With r²SCAN+rVV10, we obtain for non-crystalline Ga0.39In0.39Zn0.22O1.39 (remark: a learned potential made the glass) a c_v (harmonic, 100 K) of 0.193 J/(g K), a c_v (harmonic, 150 K) of 0.278 J/(g K), a c_v (harmonic, 200 K) of 0.343 J/(g K), a c_v (harmonic, 250 K) of 0.391 J/(g K), a c_v (harmonic, 300 K) of 0.426 J/(g K) and a c_v (harmonic, 400 K) of 0.470 J/(g K).

With DFT (r2SCAN), we obtain for a-Co–W (50 at.% Co and 50 at.% W) (remark: a learned potential made the glass; some cells are partly ordered) a c_v (harmonic, 100 K) of 0.129 J/(g K), a c_v (harmonic, 150 K) of 0.163 J/(g K), a c_v (harmonic, 200 K) of 0.179 J/(g K), a c_v (harmonic, 250 K) of 0.188 J/(g K), a c_v (harmonic, 300 K) of 0.193 J/(g K) and a c_v (harmonic, 400 K) of 0.198 J/(g K).

With r²SCAN+rVV10, we obtain for non-crystalline silicon barium lanthanum oxynitride (Ba/(Si+Ba+La) = 0.26, La/(Si+Ba+La) = 0.13, N/(N+O) = 0.13) (remark: a learned potential made the glass) a high-frequency dielectric constant of 2.99 and a static dielectric constant κ of 11.2.

Calculations on amorphous Si78B14Ca8 oxynitride with 78% N with r²SCAN+rVV10 (remark: a learned potential made the glass) yield a longitudinal sound speed c_L of 8.98 km/s and a transverse sound velocity of 5.13 km/s.